Calculated properties

Q: What does DFT-r2SCAN give for Ba$_{3}$O$_{8}$TaV (R3m)?
A: The density is 5.89 g/cm³, the energy above competing phases is 37 meV/atom and the cohesive energy is 6.35 eV/atom.

Task: estimate the r2SCAN+U result for FeNbO$_{8}$V$_{2}$ (Immm).
Answer: density 5.00 g/cm³ and energy above competing phases 37 meV/atom

Q: What does DFT-r2SCAN give for NbSiTi (Pnma)?
A: The density is 5.91 g/cm³, the energy above competing phases is 23 meV/atom, the cohesive energy is 5.96 eV/atom and the states at Fermi level is 0.67 per eV per atom.

Q: What does DFT-r2SCAN give for HLuO$_{5}$S (Pnma)?
A: The density is 5.25 g/cm³ and the cohesive energy is 5.21 eV/atom.